Within DFT-r2SCAN, an In atom (with a share of the trapped electrons; neighbours O at 2.13 and 2.17 Å; nearest metal Ga at 2.98 Å; 1.79 Å from the defect) at an O vacancy (charge 0; the missing O was bonded to 2 In and 2 Ga; nearest metals In at 1.8 Å, Ga at 2.1 Å, Ga at 2.1 Å, In at 2.6 Å and Ga at 3.3 Å) in amorphous In-Ga oxide (In:Ga = 1:2) (remark: a learned potential made the glass) is found to have a change in s-orbital occupation in the atomic sphere relative to the same atom in the defect-free structure of 0.36. Within DFT-r2SCAN, an In atom (with a share of the trapped electrons; neighbours O at 2.13, 2.18 and 2.23 Å; H at 2.41 Å; nearest metal Zn at 2.83 Å; 1.41 Å from the defect) at an O vacancy with one H 2.8 Å away (charge -1; as H on metal; the missing O was bonded to 3 In; the metals nearest to the vacant site are In at 1.4 Å, Zn at 2.0 Å, Zn at 2.4 Å, In at 2.5 Å and Zn at 3.2 Å) in amorphous In-Zn oxide (In:Zn = 2:1) (remark: a learned potential made the glass; the structure isn't a minimum in HSE06; it may ionize in a larger cell; metals trap two of the electrons, and in HSE06 such forms are almost never as stable as charge +1) is found to have a change in s-orbital occupation in the atomic sphere relative to the same atom in the defect-free structure of 0.20.